Computed values

| formula | symmetry | method | min. optical phonon freq. at Γ (imag. as negative) [cm⁻¹] |
|---|---|---|---|
| Ti2Rh4Ni2B | I4/mmm | PBEsol | 80.33 |